First-principles data

According to transition-state theory on ωB97M-V//r²SCAN+rVV10, the etch step (*O)2SiF2 + HF(g) → (*O)SiF3 + *OH (HF breaking the Si-O back bond, with a neighbouring group of the surface as the proton's relay) on amorphous SiO<sub>2</sub> with a surface OH concentration of 4.1 × 10¹⁴ cm⁻² (initial Si site coordination: 2 F at 1.58/1.58 Å + 2 O at 1.59/1.61 Å, A<sub>cell</sub> = 1.45 nm²) (remark: r2SCAN+rVV10 missed its lab check on barriers; one patch of a glass that a learned potential made; one site of one small amorphous model; the surface is metastable, as it has a lower form) has a log10 of the reaction rate per free site (s⁻¹) from the gas at 1 Torr and 25 °C of -31.0, a log10 of the reaction rate per free site (s⁻¹) from the gas at 1 Torr and 250 °C of -16.7, a log10 of the reaction rate per free site (s⁻¹) from the gas at 1 Torr and 600 °C of -9.1, a log10 of the rate constant (s⁻¹) from the adsorbed state at 25 °C of -29.5, a log10 of the rate constant (s⁻¹) from the adsorbed state at 250 °C of -11.5 and a log10 of the rate constant (s⁻¹) from the adsorbed state at 600 °C of -2.0.

At the CCSD(T)//ωB97X-D3(BJ) level, gaseous SbClBr (name: bromochloroantimony) (remark: not checked against measurements; a ground state's spin is unsure) shows an adiabatic electron affinity of 1.91 eV and a first VDE of the corresponding monoanion of 3.51 eV.